Computed values

| Crystal | Symmetry | Functional | Remark | Highest phonon wavenumber at q = 0 (without LO–TO splitting) [cm⁻¹] |
|---|---|---|---|---|
| Sc6InN7 | I4/mmm | PET-OMAD-S (machine-learned potential) | without LO-TO splitting | 618 |
| Sc6Ga2N | Fm-3m, no. 225 | r2SCAN meta-GGA | without LO-TO splitting | 502 |
| CdPtF6 | R-3 | r2SCAN meta-GGA | without LO-TO splitting | 613 |
| TiV2TaC4 | Pmm2, no. 25 | DFT (PBEsol) | without LO-TO splitting | 713 |